* C4H9NO4Se [#7], at p = 2 GPa: HISS (remark: doubtful) mean electron effective mass 1.74 electron masses
* Hf3O9Pb2Sr [#65]: PBEsol mean electron effective mass 0.55 electron masses